Fe2CoNi2 in R-3m; BEEF-vdW; calculated bandgap: 0.00 eV
InNZr2 in No. 166, (11-20) surface plane, 6.5 Å thick; DFT-HSE06; calculated bandgap: 0.00 eV
Hf5In in P-62m, (10-10) surface, 18.8 Å film; DFT (LDA); calculated bandgap: 0.00 eV
Ni2SnU in No. 225, (110) surface plane, 4.5 Å thick; PBEsol+SOC; calculated bandgap: 0.00 eV
Li2O in P42/mnm, (001) surface, 9.2 Å film; evGW0@r2SCAN (remark: doubtful); calculated bandgap: 6.08 eV; vs measured: bulk Li2O (Fm-3m): band gap = 8.0 eV (single crystal)
IrLiMnO6 in No. 149, (11-20) surface plane, 10.0 Å thick; r2SCAN+rVV10 (remark: doubtful: the gap is so narrow that the bands may be crossed or inverted); calculated bandgap: 0.11 eV
CaGa5Sc4 in No. 123, (110) surface plane, 7.1 Å thick; DFT-HSE06; calculated bandgap: 0.00 eV
Ir3Sn4, thin (10-11)-oriented layer, approx. thickness 7 Å, Ge instead of the outermost Sn; DFT-HSE06; calculated bandgap: 0.00 eV
In3Zn2 in No. 127, (100) surface plane, 7.2 Å thick; DFT-HSE06; calculated bandgap: 0.00 eV
AlSe2Y3, thin (001)-oriented layer, approximately 13 Å thick, indexed in the ordered unit cell, with La on the outermost Y sites; HSE12s; calculated bandgap: 0.00 eV
Cs2HgF4 in I4/mmm, (001) surface, 21.4 Å film; DFT-PBEsol; calculated bandgap: 2.00 eV
ordered Hf0.5Ti0.5Ge2 in No. 12, (110) surface plane, 8.9 Å thick; DFT-HSE06; calculated bandgap: 0.00 eV